Computed values

According to optB88-vdW, SnAs2Te4 (R-3m, rhombohedral) has a shear modulus (VRH average) of 22.40 GPa, a Hill-averaged Young's modulus of 55.47 GPa, an elastic stiffness c11 of 79.65 GPa, an elastic stiffness c12 of 19.82 GPa and an elastic stiffness c13 of 24.35 GPa. At the PET-MAD-S 1.6 (machine-learned potential) level, ScY2AlN4 (R-3m, rhombohedral) shows a shear modulus (VRH average) of 110.9 GPa, a Hill-averaged Young's modulus of 274.8 GPa, an elastic stiffness c11 of 321.5 GPa, an elastic stiffness c12 of 116.9 GPa, an elastic stiffness c13 of 79.13 GPa and an elastic stiffness c33 of 386.1 GPa. At the MACE-MPA-0 (machine-learned potential) level, CsRbPb2I6 (Pmn2_1, orthorhombic) shows a shear modulus (VRH average) of 4.82 GPa, a Hill-averaged Young's modulus of 12.53 GPa, a maximum zone-centre phonon frequency ω_max of the modelled cell of 127.0 cm-1, a mixing energy relative to CsPbI3 and RbPbI3 in the Pnma structure of -0.166 meV atom⁻¹, a ν_H of 0.299 and a longitudinal wave speed c_L in a polycrystal of 1.857 km/s. According to SevenNet-0 (machine-learned potential), Lu2IrNi3 (R-3m, rhombohedral) has a shear modulus (VRH average) of 38.29 GPa, a Hill-averaged Young's modulus of 104.9 GPa, an elastic stiffness c11 of 207.2 GPa, an elastic stiffness c12 of 106.2 GPa, an elastic stiffness c13 of 104.6 GPa and an elastic stiffness c33 of 171.8 GPa.